Simulation summary

[PBEsol] α-cristobalite SiO2(101) surface with 4.9 single silanol groups per nm², band of the scissor of OH2 bonded to Y (one mode per cell) at the reacting site before the step Y-O-H* + HfCl4 → Y-O-HfCl3* + HCl (earlier: YCp3 binds at O-H and loses Cp as CpH, then H2O replaces the grafted group's Cp with OH, releasing CpH (twice)), in-plane cell area of 1.6 nm² (remark: such values missed their lab check in r2SCAN+rVV10; one OH had gained or lost an atom beforehand, which the equation doesn't show): harmonic wavenumber = 1519 1/cm